Computed values

SnSc₄Ge₂ [I-42d, #122]
functional: r²SCAN
number of electrons in occupied 4s states per Ge atom: 1.5
centre of gravity of the occupied Ge 4s states with respect to the Fermi energy: -8.59 eV
number of electrons in occupied 4p states per Ge atom: 3.4
centre of gravity of the occupied Ge 4p states with respect to the Fermi energy: -2.38 eV